NaYSe2 (R-3m) by r²SCAN → density 4.37 g/cm³, energy above competing phases -147 meV/atom, cohesive energy 4.56 eV/atom
LaYAu3 (P4/nmm) by r²SCAN → density 11.60 g/cm³, energy above competing phases 48 meV/atom, cohesive energy 4.53 eV/atom, states at Fermi level 0.59 per eV per atom
Sr3Au3Al2 (Cmcm) by r²SCAN → density 7.31 g/cm³, energy above competing phases 32 meV/atom, cohesive energy 3.54 eV/atom, states at Fermi level 0.45 per eV per atom
LuWN2 (Pnma) by r²SCAN → density 13.95 g/cm³, energy above competing phases -11 meV/atom, cohesive energy 6.73 eV/atom, states at Fermi level 0.05 per eV per atom
Ag24MnSb7O32 (C2) by r²SCAN → density 7.60 g/cm³, energy above competing phases 13 meV/atom, cohesive energy 3.60 eV/atom
calcium metavanadate (CaV2O6) (C2/m) by r2SCAN+U → density 3.10 g/cm³, energy above competing phases -11 meV/atom
NiPd2Te2 (Ibam) by r2SCAN+rVV10 → density 9.53 g/cm³, energy above competing phases 3 meV/atom, cohesive energy 4.07 eV/atom, states at Fermi level 0.54 per eV per atom
CaCuAs (P63/mmc) by r²SCAN → density 4.98 g/cm³, energy above competing phases -87 meV/atom, cohesive energy 3.90 eV/atom
LiPb2NiO6 (P1) by r²SCAN → density 8.28 g/cm³, energy above competing phases 41 meV/atom, cohesive energy 4.07 eV/atom, states at Fermi level 0.01 per eV per atom
HfTe4 (P4/mcc) by r²SCAN → density 7.07 g/cm³, energy above competing phases 32 meV/atom, cohesive energy 3.67 eV/atom, states at Fermi level 0.15 per eV per atom
Ti3V2Ge3 (P63/mcm) by r²SCAN → density 6.35 g/cm³, energy above competing phases -29 meV/atom, cohesive energy 5.06 eV/atom, states at Fermi level 0.43 per eV per atom
Cu2BeSnTe4 (I-4) by r2SCAN+rVV10 → density 5.94 g/cm³, energy above competing phases 16 meV/atom, cohesive energy 3.41 eV/atom
ZrSe2 (R-3m) by r2SCAN+rVV10 → density 4.90 g/cm³, energy above competing phases 31 meV/atom, cohesive energy 5.33 eV/atom; vs expt.: ZrSe2 (P-3m1): cohesive energy 5.09 eV per atom (heats of formation); ZrSe2 (hexagonal, P-3m1): density 5.48 g/cm³
pyrochlore Bi2Sn2O7 (Fd-3m) by r²SCAN → density 8.50 g/cm³, energy above competing phases 22 meV/atom, cohesive energy 4.43 eV/atom
Bi2MnScO6 (C2/c) by r2SCAN+U → density 7.80 g/cm³, energy above competing phases 33 meV/atom
Sc2PdGe (P21/m) by r²SCAN → density 5.83 g/cm³, energy above competing phases 14 meV/atom, cohesive energy 4.93 eV/atom, states at Fermi level 0.17 per eV per atom
CuIn3P2S2 (P-4m2) by r²SCAN → density 4.73 g/cm³, energy above competing phases 15 meV/atom, cohesive energy 3.47 eV/atom
Sb4SiSe8 (F-43m) by r2SCAN+rVV10 → density 5.09 g/cm³, energy above competing phases 39 meV/atom, cohesive energy 3.19 eV/atom
ScMoO4 (P-1) by r²SCAN → density 4.95 g/cm³, cohesive energy 6.31 eV/atom
Ru4Rh3 (P63/m) by r²SCAN → density 12.45 g/cm³, energy above competing phases 11 meV/atom, cohesive energy 5.93 eV/atom, states at Fermi level 0.82 per eV per atom
strontium orthogermanate (Sr2GeO4) (Pna21) by r²SCAN → density 4.96 g/cm³, energy above competing phases -51 meV/atom, cohesive energy 5.44 eV/atom
Li6Nb2O7 (P-1) by r²SCAN → density 3.82 g/cm³, energy above competing phases 67 meV/atom, cohesive energy 5.24 eV/atom
MgMn8Si10O30 (P1) by r2SCAN+U → density 3.59 g/cm³, energy above competing phases 46 meV/atom
Y3Ga4 (Immm) by r²SCAN → density 5.72 g/cm³, energy above competing phases 1 meV/atom, cohesive energy 4.15 eV/atom, states at Fermi level 0.45 per eV per atom
Cu9Au5 (C2/m) by r²SCAN → density 13.47 g/cm³, energy above competing phases 8 meV/atom, cohesive energy 3.75 eV/atom, states at Fermi level 0.27 per eV per atom
Y13Cd2 (P-1) by r2SCAN+rVV10 → density 4.93 g/cm³, energy above competing phases 61 meV/atom, cohesive energy 3.99 eV/atom, states at Fermi level 1.00 per eV per atom
V2AlB6 (P6/mmm) by r²SCAN → density 4.46 g/cm³, energy above competing phases 30 meV/atom, cohesive energy 6.07 eV/atom, states at Fermi level 0.27 per eV per atom
MnCo5 (Cmmm) by r²SCAN → density 8.55 g/cm³, energy above competing phases 76 meV/atom, cohesive energy 4.48 eV/atom, states at Fermi level 0.67 per eV per atom
GeSiTe3 (P-1) by r2SCAN+D4 → density 4.56 g/cm³, energy above competing phases 57 meV/atom
Y27AsN26 (Fm-3m) by r2SCANh → density 5.83 g/cm³, energy above competing phases 54 meV/atom
GeSiS4 (I-4) by r²SCAN → density 2.72 g/cm³, energy above competing phases 9 meV/atom, cohesive energy 3.97 eV/atom
Ru16Si15Sb (Fm-3m) by r²SCAN → density 8.84 g/cm³, energy above competing phases 74 meV/atom, cohesive energy 5.97 eV/atom, states at Fermi level 0.14 per eV per atom